First-principles data

Sc4Sb3S [Cmmm], on the lattice of Sc4As3S / rMS-RPBEl / density of states within about 0.2 eV of the Fermi energy 0.288 states/eV per atom
powellite (CaMoO4), +2% uniaxial strain along [001], other dimensions held / MACE-MPA-0 (machine-learned potential) / total energy per atom referenced to zero strain 1.855 meV atom⁻¹ / σ (uniaxial, tension positive) 2.106 GPa
Ga4PAs2Sb [P-4m2] / DFT (LDA) / calculated smallest direct gap 0.374 eV
BaIO6RbSr [R3] / DFT (PBEsol) / atomic volume 18.2 Å^3/atom
ZrTiPd intermetallic [P4/nmm], +1.6% biaxial strain in the (001) plane, other dimensions held / hybrid DFT (HSE06) / calculated band gap Eg 0.00 eV
yttrium tantalum germanide YTa2Ge2 [I4/mmm] / DFT (LDA) / density of states within about 0.2 eV of the Fermi energy 0.293 states/eV per atom
Mg4LaZn intermetallic [P4/mmm] / r2SCAN-L / formation energy per atom -0.07 eV atom⁻¹
CaAg intermetallic [Cmcm] / DFT (PBEsol) / calculated band gap Eg 0.00 eV
Al2Cu2SSeTe2 [C2] / DFT (PBEsol) (remark: doubtful) / static εr 11.1
B2NP [Pmn2_1], -2.25% uniaxial strain along [010] / DFT (r2SCAN) / largest N–ligand distance in the first coordination shell 1.722 Å / strain averaged over the two transverse directions 0.341 %
NaSbO2 [C2/c] / r2SCAN+D4 / lowest optical phonon frequency at Γ (imaginary shown as negative) 60.17 cm⁻¹ / average high-frequency dielectric constant 4.183 / mean long-wavelength refractive index 2.045
indium gallium phosphide InGa2P3 [Cmc2_1], +1.2% biaxial strain in the (100) plane / DFT (r2SCAN) / largest P–ligand distance in the first coordination shell 2.574 Å / lattice strain perpendicular to the (100) planes -0.660 %
lanthanum indium silicide La3In2Si [P-3m1] / hybrid DFT (HSE06) / calculated band gap Eg 0.00 eV
CN2Ta3Ti3 [P3m1] / PET-OMAD-S (machine-learned potential) / B0 205 GPa
MgTiAuPd intermetallic [F-43m] / PET-MAD-S 1.6 (machine-learned potential) / atomic volume 16.4 Å^3/atom
scandium lithium oxide ScLiO2 [R-3m] / PBEsol+U / calculated band gap Eg 3.71 eV